DFT results

Within r²SCAN, Y2Ag2Se3S (Cm) is found to have a shortest Y nearest-neighbour distance of 2.761 Å and a longest Y–neighbour distance in the first coordination sphere of 2.889 Å.

Within r²SCAN, Y10PN (P2/m) is found to have a shortest Y nearest-neighbour distance of 2.468 Å and a longest Y–neighbour distance in the first coordination sphere of 3.915 Å.

Within HSE, Na2AcYS4 (P2/m) is found to have a shortest Y nearest-neighbour distance of 2.765 Å and a longest Y–neighbour distance in the first coordination sphere of 2.803 Å.

YScAg4 (C2/m) was studied in r²SCAN, where its shortest Y nearest-neighbour distance equals 3.014 Å and its longest Y–neighbour distance in the first coordination sphere equals 3.046 Å.